At the r²SCAN level, MgZnS2 [P-4m2] shows a splitting of the top two valence bands of 0.00 eV.
According to r²SCAN+rVV10, triclinic C₁₆H₄₀As₂N₂Se₆ [P1̄, #2] has a splitting of the top two valence bands of 0.09 eV.
According to r²SCAN, triclinic NaKB₁₂H₁₂ [P1, #1] has a splitting of the top two valence bands of 0.01 eV.
According to r²SCAN, orthorhombic Ba₂YC₂O₆F₃ [Pbcn, #60] has a splitting of the top two valence bands of 0.00 eV.